DFT results

formula & symmetry & system & functional & remark & result & experiment \\
\hline
BN & Cmc21 & under +1.6% of biaxial strain in the (11-20) plane & HSE06@PBE & - & calculated largest energy gap near the Fermi level 6.519 eV; calculated occupied-unoccupied gap 6.519 eV & unstrained BN (hexagonal, P63/mmc): band gap = 6.0 eV (direct) \\
MgCu2ZnO4 & Pmmm & - & GGA-PBEsol & - & formation enthalpy -1.28 eV atom⁻¹ & - \\
TaNbC & C2/m & V_Nb^{0}, biaxially strained by +1.5% in the (11-20) plane, supercell of 24 atoms, pure-element chemical potentials & GGA-PBE & - & E_f 4.72 eV & - \\
Mg2CdAs2 & P-4m2 & Ag_Mg, 25% Ag doping & GGA-PBE & - & unit cell dimension c 7.248 angstrom; mean distance between the dopant and its 11 nearest neighbours 3.107 angstrom; ΔV/V (per-atom volumes) -0.737 % & - \\
GeBi2Te4 & R3m & two-dimensional structure, layer number N = 1 & GGA-PBE & doubtful & electron affinity 4.22 eV & - \\
zinc-blende AlP & F-43m & - & GGA-PBEsol & - & modulus of rigidity (Hill average) 45.71 GPa; Hill Young's modulus EH 116.7 GPa; elastic stiffness constant C11 127.8 GPa; elastic stiffness constant C12 66.36 GPa; elastic stiffness constant C44 59.66 GPa; isotropic Poisson ratio (VRH) 0.276 & - \\
KInGa2 & Fm-3m & - & GGA-PBEsol & doubtful: the cell and its end members may not have kept one structure & energy relative to the composition-weighted average of KIn3 and KGa3 in their Fm-3m forms -23.32 meV per atom & - \\
Al4P3As & Amm2 & - & GGA-PBE & - & calculated largest energy gap near the Fermi level 1.354 eV; calculated occupied-unoccupied gap 1.354 eV & - \\